Q: What does MVS give for the neutral Ni vacancy (V_Ni) (site 2 of 8) in gamma-Ni₃₁Si₁₂ (supercell of 43 atoms)?
A: The density of states within about 0.4 eV of the Fermi level is 0.654 states/eV per atom.